Simulation summary

SiBiSe3 in P-31m, on the lattice of SiBiTe3 by HSE06+D3 (remark: without LO-TO splitting) => top zone-centre optical mode 560 1/cm